Calculated properties

PBEsol predicts that orthorhombic CdCaF4 in Cmmm has a shear modulus (Hill average) of 20.52 GPa and a Young's modulus (Hill average) of 56.55 GPa.

PET-MAD-S 1.6 (machine-learned potential) predicts that monoclinic Ta2Nb2CN3 in Cm has a shear modulus (Hill average) of 130.6 GPa, a Young's modulus (Hill average) of 338.2 GPa, a Poisson's ratio (Hill average) of 0.295, a longitudinal speed of sound in a polycrystal of 6.278 km/s, a transverse speed of sound in a polycrystal of 3.386 km/s and an elastic Debye temperature of 506.5 K.

PET-OMat-S (machine-learned potential) gives trigonal TaWCN in P3m1 a shear modulus (Hill average) of 200.3 GPa, a Young's modulus (Hill average) of 502.9 GPa, an elastic constant C11 of 553.4 GPa, an elastic constant C12 of 215.5 GPa, an elastic constant C13 of 214.5 GPa and an elastic constant C33 of 703.1 GPa.

PBE predicts that galena (PbS) in Fm-3m has a shear modulus (Hill average) of 31.13 GPa, a Young's modulus (Hill average) of 78.57 GPa, an elastic constant C11 of 130.6 GPa, an elastic constant C12 of 17.14 GPa and an elastic constant C44 of 20.34 GPa. In experiments on it, the shear modulus is 34.3 GPa (isotropic-solid value), the Young's modulus is 71.5 GPa (galena), the C11 is 127 GPa (galena, single crystal, 298 K), the C12 is 29.8 GPa (300 K) and the C44 is 25 GPa (galena, single crystal, 298 K).